Simulation summary

h-BN in P63/mmc, Mg_B-B_N, at the measured lattice, charge 0, spin 1/2, about C1 symmetry, nucleus: N with 3 B at 1.45 Å, 3.09 Å from the atom with the most spin by PBEsol on HSE06 geometries → ¹⁴N isotropic hyperfine coupling constant 3.49 MHz, ¹⁴N anisotropic hyperfine constant b (A∥ = a + 2b) 1.14 MHz, quadrupolar coupling constant C_Q for nitrogen-14 0.22 MHz, spin density integrated over the atom's Voronoi cell 0.022 electrons
wurtzite AlN, Ga_Al-Ca_Al, charge 0, spin 1/2, about C1 symmetry, nucleus: N with 3 Al at 1.88 to 1.90 Å and 1 Ga at 1.91 Å, 2.85 Å from the atom with the most spin by DD-PBE0 on HSE06 geometries → ¹⁴N isotropic hyperfine coupling constant 3.45 MHz, ¹⁴N anisotropic hyperfine constant b (A∥ = a + 2b) 3.61 MHz, quadrupolar coupling constant C_Q for nitrogen-14 1.26 MHz, spin density integrated over the atom's Voronoi cell 0.063 electrons
wurtzite GaN, W_Ga defect, charge +2, spin 1/2, about Cs symmetry, nucleus: N with 1 W at 1.93 Å and 3 Ga at 2.01 to 2.03 Å, 1.93 Å from the atom with the most spin by DD-PBE0 on HSE06 geometries → ¹⁴N isotropic hyperfine coupling constant -2.66 MHz, ¹⁴N anisotropic hyperfine constant b (A∥ = a + 2b) 2.26 MHz, quadrupolar coupling constant C_Q for nitrogen-14 0.70 MHz, spin density integrated over the atom's Voronoi cell 0.047 electrons